crystal; space group; functional; remark; formation energy from the elements [eV/atom]
TaMoSe₃Te; P3m1; optB88-vdW; doubtful: it includes the strain energy of another functional's geometry; -0.6
Hf-Ga compound HfGa₇; Fm3̄m; rev-vdW-DF2; -; -0.1
molybdenum gallium antimonide (MoGaSb); I4mm; r2SCAN+D3(BJ)+SOC; -; -0.1
NaGeP; R3m; DFT-r2SCAN; -; -0.4